Simulation summary

formula & system & functional & remark & result \\
\hline
HfO$_{2}$/SiO$_{2}$ dielectric stack on the (001) surface of Si$_{0.75}$Ge$_{0.25}$ constrained in plane to the Si lattice constant & O atom (bonded to 1 Si at 1.71 Å and 3 Hf at 2.27 to 2.33 Å; 2.0 Å into the amorphous HfO2 from the SiO2/HfO2 interface nearest the channel's upper face) in a stack & HSE06 ΔSCF & atoms' shifts narrowly missed their lab check; one small model of the interface; the alloy is an ordered stand-in; includes this model's interface dipole & O 1s CLS (ref. mean BE inside a-SiO$_{2}$ on the upper channel surface) -0.23 eV \\
dried a-SiO$_{2}$ slab with a free OH coverage of 1.4 nm⁻² and strained Si exposed at the surface & O atom (bonded to C and Si, and to Si of the surface) of intact adsorbed SiMe3(OMe), surface coverage 0.69 nm⁻² & PBEsol ΔSCF on r²SCAN+rVV10 geometries & not checked against measurements; one small patch, and a learned potential made the glass; the surface is metastable, as it has a lower form & core-level O 1s binding-energy shift (relative to O bonded to C and Si in gaseous SiMe3(OMe)) 2.39 eV \\
monoclinic HfO$_{2}$ & hydrogen-oxygen pair (H$_{i}$–O$_{i}$), charge +1, on the O site with 3 Hf at 2.04 to 2.14 Å, atom: O with 1 H at 0.98 Å, 3 Hf at 2.19 to 2.30 Å and 2 O at 2.51 to 2.53 Å, 1.0 Å from the defect & PBEsol ΔSCF on r²SCAN geometries & such values missed their lab check & O 1s XPS chemical shift vs. the equivalent site in the defect-free crystal 2.16 eV; ΔE$_{B}$(O 1s) relative to the perfect-crystal O site average 1.93 eV \\
amorphous InGaZnO$_{4}$ generated with a cooling rate of 3 K/ps & O atom (neighbours Ga at 1.80 Å (which has 4 O), Zn at 1.94 Å (4 O), Zn at 1.95 Å (4 O)), no defects, quench #1 & r²SCAN ΔSCF & not checked against measurements; a learned potential made the glass & O 1s chemical shift in binding energy, referenced to the average of all O sites in the defect-free film -0.33 eV \\